Simulation summary

* an O dangling bond (backed by two Hf) with added H near the interface of amorphous HfO2 on monolayer WSe2, 1.5 Å into the amorphous HfO2 from interface 1: r2SCAN+rVV10 (remark: one site in one model; shallow levels aren't counted; a lower structure may be missing) stable charge across the gap of monolayer WSe2 0.00 e